Calculated properties

* Li3SO4F [#215]: SevenNet-l3i5 (machine-learned potential) highest phonon frequency at q = 0 for the cell used in the calculation 1065 1/cm